1. Mg2Ru2Sn, (100)-oriented film, approximately 10 Å thick, indexed in the ordered unit cell, with Zn on the outermost Mg sites: HSE computed band gap E_g 0.00 eV
2. MgSc2Fe(110) surface (P4/mmm, tetragonal), slab thickness = 4.4 Å: MS1 vacuum work function 3.18 eV
3. calcium orthovanadate (Ca3V2O8) (C2/m, monoclinic), substitutional iridium impurity at the calcium site (site 1 of 2), 1 in every 12 substituted: r2SCAN+rVV10 total spin moment per cell 1 μ_B, largest local magnetic moment (spin contribution) 0.627 μ_B
4. Ba2AgZn3Sb4 (P-4m2, tetragonal): HSE bulk modulus 49 GPa